Calculated properties

We ran RPBE//rev-vdW-DF2 on a TaCl5 adsorbate on Si-terminated TaSi2(10-12) bearing 7.9 Cl atoms nm⁻² (1.53 nm² surface supercell) (remark: the same calculation in rev-vdW-DF2 missed its lab check on clean surfaces; the surface itself rearranges; the layer rearranges into a lower form than its reference; may include a further rebuilding of the surface; the clean surface was searched harder than the layer; it binds differently on the clean surface) and found that its change in adsorption energy relative to the clean surface (positive = weaker binding) is 0.29 eV.